First-principles data

Mg$_2$Cu$_5$Zn in P4/mmm was studied in DFT-r2SCAN, where its NN Cu–Cu separation equals 2.57 Å, its first-neighbor distance r(Mg–Cu) equals 2.57 Å and its first-neighbor distance r(Cu–Zn) equals 2.60 Å.

Within DFT-r2SCAN, Mg$_3$Au in P$\bar{3}$c1 is found to have a first-neighbor distance r(Mg–Au) of 2.72 Å.